Computed values

Calculations on the point defect C_O (site 4 of 5) in triclinic CaGe₂O₅ (C doping level: 5%) with r2SCAN0 yield a calculated widest gap near the Fermi level of 4.846 eV, a calculated gap between filled and empty levels of 4.846 eV, a net spin moment of the cell of 2 μB and a largest spin moment on one atom of 1.091 μB.

With DFT-PBEsol, we obtain for the point defect P_N (5-fold site) in K₂BC₃N₃ in Fdd2, no. 43 (1-in-12 replacement) a calculated widest gap near the Fermi level of 2.130 eV and a calculated gap between filled and empty levels of 1.237 eV.

Calculations on BaCuSi₂P₃ in P2₁/m, no. 11 with r2SCAN+rVV10 yield a calculated widest gap near the Fermi level of 0.637 eV and a calculated gap between filled and empty levels of 0.637 eV.

With evGW0@r2SCAN, we obtain for the point defect S_Se (site 2 of 3) in ordered W₀.₅Mo₀.₅Se₁.₅Te₀.₅ in Pmm2, no. 25 (1-in-12 replacement) a calculated widest gap near the Fermi level of 1.138 eV and a calculated gap between filled and empty levels of 1.138 eV.

Calculations on the point defect Fe_Mn in PdBi₂MnO₆ in R3, no. 146 (1-in-4 replacement) with LC-ωPBE (remark: not the ground state; doubtful: the moment doesn't fit the electron count, so bands are partly filled on this k-mesh) yield a calculated widest gap near the Fermi level of 0.938 eV, a calculated gap between filled and empty levels of 0.000 eV, a net spin moment of the cell of 8 μB and a largest spin moment on one atom of 4.154 μB.

Calculations on the point defect v_Cu⁰ (site 2 of 2) in kesterite-type Cu₂ZnSnS₄ (32-atom simulation cell) with DFT (LDA) yield a calculated widest gap near the Fermi level of 0.377 eV and a calculated gap between filled and empty levels of 0.000 eV.

With hybrid DFT (HSE06), we obtain for the point defect Va_Ba⁰ (10-fold site) in Ba₃VO₅ in I4/mcm, no. 140 (36-atom simulation cell) a calculated widest gap near the Fermi level of 2.136 eV, a calculated gap between filled and empty levels of 2.136 eV, a net spin moment of the cell of 2 μB and a largest spin moment on one atom of 0.757 μB.

With DFT-PBEsol, we obtain for KLaSiSe4 in P21 a calculated widest gap near the Fermi level of 2.082 eV and a calculated gap between filled and empty levels of 2.082 eV.

With optB88-vdW+U, we obtain for the point defect Ta_Zr in Ba₂ZrPdO₆ in Fm-3m, no. 225 (1-in-4 replacement) a calculated widest gap near the Fermi level of 0.545 eV and a calculated gap between filled and empty levels of 0.000 eV.

Calculations on the point defect Te_Br in ordered Ca₂NBr₀.₅I₀.₅ in R-3m, no. 166 (1-in-4 replacement) with EV93 (remark: doubtful: the moment doesn't fit the electron count, so bands are partly filled on this k-mesh) yield a calculated widest gap near the Fermi level of 2.429 eV and a calculated gap between filled and empty levels of 0.000 eV.

Calculations on the point defect Rb_Ba in BaTi₂HfO₆ in Pmn2₁, no. 31 (1-in-4 replacement) with hybrid DFT (HSE06) yield a calculated widest gap near the Fermi level of 2.310 eV, a calculated gap between filled and empty levels of 0.515 eV, a net spin moment of the cell of 7 μB and a largest spin moment on one atom of 0.741 μB.

Calculations on the point defect Cl_O (3-fold site) in ordered In₀.₅Ga₀.₅MnO₃ in R3, no. 146 (1-in-24 replacement) with hybrid DFT (HSE06) yield a calculated widest gap near the Fermi level of 1.405 eV, a calculated gap between filled and empty levels of 1.405 eV, a net spin moment of the cell of 33 μB and a largest spin moment on one atom of 4.321 μB.